DFT results

TaMoB3 (space group Cmcm, No. 63) by r2SCAN → CIELAB lightness L* 84, a* -1, colour coordinate b* 10, metric chroma C*ab 10
Ca2AuZn3Al4 (space group P-4m2, No. 115) by r2SCAN → CIELAB lightness L* 79, a* -3, colour coordinate b* 1, metric chroma C*ab 3
SrGaSn (space group P-6m2, No. 187) by r2SCAN → CIELAB lightness L* 73, a* -11, colour coordinate b* 3, metric chroma C*ab 12
Mg4IrPd3 (space group P4/mmm) by r2SCAN → CIELAB lightness L* 84, a* 0.00, colour coordinate b* 4, metric chroma C*ab 4